First-principles data

PBEsol predicts that Fe5Pt4Ni (P4/mmm) has an elastic stiffness coefficient c13 of 162.2 GPa, an elastic stiffness coefficient c33 of 329.4 GPa, an elastic stiffness coefficient c44 of 127.5 GPa, a largest atomic spin magnetic moment of 2.880 μB, a Poisson's ratio (Voigt–Reuss–Hill average) of 0.293 and a longitudinal acoustic velocity (polycrystalline average) of 5.101 km/s.

rev-vdW-DF2 predicts that CaAl2SnO6 (No. 164) has an elastic stiffness coefficient c13 of 153.2 GPa, an elastic stiffness coefficient c33 of 225.2 GPa, an elastic stiffness coefficient c44 of 97.19 GPa and a Poisson's ratio (Voigt–Reuss–Hill average) of 0.338.

AM05 gives CsMg4PAs2 (No. 123) an elastic stiffness coefficient c13 of 10.16 GPa, an elastic stiffness coefficient c33 of 41.40 GPa, an elastic stiffness coefficient c44 of 13.32 GPa, a Poisson's ratio (Voigt–Reuss–Hill average) of 0.207, a longitudinal acoustic velocity (polycrystalline average) of 4.213 km/s and a vt (polycrystal) of 2.560 km/s.

HSE06 predicts that Fe5Sn (No. 123) has an elastic stiffness coefficient c13 of 68.24 GPa, an elastic stiffness coefficient c33 of 166.0 GPa, an elastic stiffness coefficient c44 of 51.37 GPa, a largest atomic spin magnetic moment of 3.188 μB and a Poisson's ratio (Voigt–Reuss–Hill average) of 0.289.

r2SCAN gives CuFePb (No. 129) an elastic stiffness coefficient c13 of 56.29 GPa, an elastic stiffness coefficient c33 of 110.0 GPa, an elastic stiffness coefficient c44 of 41.75 GPa, a largest atomic spin magnetic moment of 2.968 μB, a local orbital moment on the most magnetic species of 0.052 μB and a Poisson's ratio (Voigt–Reuss–Hill average) of 0.330.

HSE06 predicts that K5AgO2Po (No. 123) has an elastic stiffness coefficient c13 of 15.24 GPa, an elastic stiffness coefficient c33 of 42.88 GPa, an elastic stiffness coefficient c44 of 7.39 GPa, a Poisson's ratio (Voigt–Reuss–Hill average) of 0.300, a longitudinal acoustic velocity (polycrystalline average) of 3.324 km/s and a vt (polycrystal) of 1.778 km/s.

HSE06 predicts that Mg3ZnSTe3 (No. 160) has an elastic stiffness coefficient c13 of 27.20 GPa, an elastic stiffness coefficient c33 of 72.33 GPa, an elastic stiffness coefficient c44 of 14.98 GPa, a Poisson's ratio (Voigt–Reuss–Hill average) of 0.329, a longitudinal acoustic velocity (polycrystalline average) of 4.132 km/s and a vt (polycrystal) of 2.087 km/s.

PBEsol predicts that ScCu2O4 (No. 88) has an elastic stiffness coefficient c13 of 125.0 GPa, an elastic stiffness coefficient c33 of 376.1 GPa, an elastic stiffness coefficient c44 of 51.60 GPa, a largest atomic spin magnetic moment of 0.226 μB, a Poisson's ratio (Voigt–Reuss–Hill average) of 0.357 and a longitudinal acoustic velocity (polycrystalline average) of 6.774 km/s.